Simulation summary

At the r2SCAN+rVV10 level, NaTl5Cl6 (C2/m) shows an average volume per atom of 30.0 Å3/atom.

At the r2SCAN level, Zr2FeCo3 (R-3m) shows a bare Drude plasma energy of 3.19 eV, a smallest principal Drude plasma energy ħω_p of 3.10 eV, an energy of the lowest-lying plasmon of 16.54 eV, a solar absorptance α_s (opaque) of 39 %, a daylight transmittance of a 10 nm film of 15 % and a bandwidth of hyperbolic dispersion of 0.00 eV.

At the r2SCAN level, BaCu(CO3)F2 (Pbcm) shows a K_0 of 71 GPa.

According to r2SCAN, Zr2PtSi2 (C2/m) has a bare Drude plasma energy of 2.88 eV, a smallest principal Drude plasma energy ħω_p of 2.71 eV, an energy of the lowest-lying plasmon of 18.67 eV, a solar absorptance α_s (opaque) of 47 %, a daylight transmittance of a 10 nm film of 24 % and a bandwidth of hyperbolic dispersion of 0.00 eV.

At the r2SCAN+rVV10 shifted to the HSE06 gap level, C3H9Cl4SSb (C2/c) shows a 589 nm refractive index for polarization 25° off the c-axis of 1.89, a refractive index n_b at 589 nm of 1.95 and a real part of the refractive index at 589 nm with the electric field 26° off the a axis of 2.02.

According to r2SCAN+rVV10, C5H8AgBrN2 (C2/c) has a stiffness coefficient c44 of 5.0 GPa, a stiffness coefficient c55 of 4.1 GPa, a stiffness coefficient c66 of 6.7 GPa, a stiffness coefficient c15 of 2.4 GPa, a stiffness coefficient c25 of -0.8 GPa and a stiffness coefficient c35 of 0.3 GPa.

According to r2SCAN, YbCoGa5 (P4/mmm) has a stiffness coefficient c11 of 190 GPa, a stiffness coefficient c12 of 32.8 GPa, a stiffness coefficient c13 of 54.0 GPa, a stiffness coefficient c33 of 171 GPa, a stiffness coefficient c44 of 66.0 GPa and a stiffness coefficient c66 of 53.9 GPa.

According to r2SCAN, Y2MgIr4Ga3 (P-4m2) has a 450 nm reflectance of 54 %, a 550 nm reflectance of 54 %, a 633 nm reflectance of 54 % and a 650 nm reflectance of 53 %.

At the r2SCAN level, FeRuRhGa (F-43m) shows a volume-normalized absorption cross section of a small nanosphere in water (400–700 nm) of 8.9 μm²/μm³ and a volume-normalized absorption cross section of a small nanosphere in water (700–1350 nm) of 4.0 μm²/μm³.

At the r2SCAN level, TaAuZn2 (P4/mmm) shows a formation energy per atom of -0.12 eV atom⁻¹.

At the r2SCAN+rVV10 level, C7H7N5O2S (P-1) shows an average partial charge on carbon by Bader partitioning of 0.21 e, an average partial charge on hydrogen by Bader partitioning of 0.20 e, an average partial charge on oxygen by Bader partitioning of -1.40 e, an average partial charge on nitrogen by Bader partitioning of -0.65 e and an average partial charge on sulfur by Bader partitioning of 3.19 e.

At the r2SCAN+rVV10 level, PuCl2F2 (Cmmm) shows an average volume per atom of 21.5 Å3/atom.

According to r2SCAN+U, NaHg2UCl6 (Fm-3m) has a formation energy per atom of -1.47 eV atom⁻¹.

At the r2SCAN level, Nb4W2Ge3C3 (C2/c) shows a calculated band gap of 0.00 eV.

At the r2SCAN shifted to the HSE06 gap level, Ag5VS4Br2 (Amm2) shows an a-axis refractive index at 589 nm of 3.90, a refractive index n_b at 589 nm of 3.08 and a refractive index along the c axis at 589 nm of 3.32.

At the r2SCAN level, NbMnPd2 (P4/mmm) shows an average volume per atom of 15.2 Å3/atom.

At the r2SCAN level, Sc10Sn3Sb3 (P-62m) shows an average volume per atom of 23.1 Å3/atom.

According to HSE06, KMnO4 (Pnma) has a calculated E_g (direct) of 3.35 eV and a calculated E_gap with SO coupling of 3.32 eV.

According to r2SCAN, strontium copper tetrasilicate (P4/ncc) has a bulk-to-shear modulus ratio of 2.61, a speed of sound (longitudinal) of 6.82 km s⁻¹, a transverse sound velocity of 3.43 km s⁻¹, a Debye sound velocity v_D of 3.85 km s⁻¹, a Debye temperature (Θ_D) of 484 K and a minimum lattice thermal conductivity of 1.4 W m-1 K-1.

According to r2SCAN, Ba2CaGa3Sn4 (P-4m2) has a real permittivity ε′ at 633 nm of -3.2 and an imaginary permittivity ε″ at 633 nm of 21.

According to r2SCAN, PtSn5 (I4/mcm) has a nearest-neighbour Pt–Sn distance of 2.83 Å and a shortest Sn–Sn bond length of 3.00 Å.

At the r2SCAN+U shifted to the HSE06 gap level, MgFeAlO4 (P4_122) shows a direct absorption onset at α = 1 μm⁻¹ of 3.70 eV, a calculated E_onset − E_g of 0.31 eV, a direct absorption onset at α = 10 μm⁻¹ of 4.43 eV, a direct absorption coefficient at 589 nm of 0.00 per μm and an ideal solar conversion efficiency of a 0.5 micron thick PV cell without phonon-assisted absorption of 0.7 %.

According to HSE06, Rb4VSe4 (P42/nmc) has a calculated E_g (direct) of 1.91 eV.

According to r2SCAN, ZrPd2Bi (P4/mmm) has a Pd NQCC (absolute value) of 127 MHz, a highest ν_NQR(Pd) of 38.2 MHz, an electric field gradient V_zz at Bi of -61.5 ×10²¹ V/m², a Bi-site field-gradient asymmetry parameter of 0.00, a Bi NQCC (absolute value) of 628 MHz and a highest ν_NQR(Bi) of 105 MHz.

According to r2SCAN+rVV10, Cs2LiRhCl6 (P-3m1) has an occupation n_5p per Cs atom of 6.0, a cesium 5p band centre (filled states only, valence band top at zero) of -6.75 eV, an occupation n_4d per Rh atom of 7.6, a rhodium 4d band centre (filled states only, valence band top at zero) of -2.01 eV, an occupation n_3p per Cl atom of 5.5 and a chlorine 3p band centre (filled states only, valence band top at zero) of -2.37 eV.

According to r2SCAN, Y3Mg3PtAl2 (P-62m) (remark: metallic, and in good metals electrons carry most of the heat) has a bulk-to-shear modulus ratio of 1.76, a speed of sound (longitudinal) of 5.01 km s⁻¹, a transverse sound velocity of 2.85 km s⁻¹, a Debye sound velocity v_D of 3.17 km s⁻¹, a Debye temperature (Θ_D) of 332 K and a minimum lattice thermal conductivity of 0.74 W m-1 K-1.

According to r2SCAN, LaCuAu (P-6m2) has a stiffness coefficient c11 of 127 GPa, a stiffness coefficient c12 of 99.5 GPa, a stiffness coefficient c13 of 56.7 GPa, a stiffness coefficient c33 of 90.3 GPa and a stiffness coefficient c44 of 20.4 GPa.

According to r2SCAN, tetragonal silver tantalate has an energy separation between the two highest valence bands of 0.00 eV.

At the r2SCAN level, La4Pd12Al (Im-3m) shows a plasma frequency of 3.15 eV, a r.m.s. Fermi speed of 5.65 ×10⁵ m/s and a λ × ρ_0 of 33.8 ×10⁻¹⁶ Ω m².

According to r2SCAN, BaBe13 (Fm-3c) has a plasma frequency of 2.57 eV, a r.m.s. Fermi speed of 5.11 ×10⁵ m/s and a λ × ρ_0 of 39.6 ×10⁻¹⁶ Ω m².

According to r2SCAN, RbLiCu2(SO4)2(OH)·H2O (Cm) has a calculated band gap of 0.25 eV.

According to r2SCAN, Sr2(HF)2(HF2)2(PF6)F (P4122) has a nearest-neighbour H–F distance of 0.98 Å, a nearest-neighbour P–F distance of 1.61 Å and a nearest-neighbour Sr–F distance of 2.44 Å.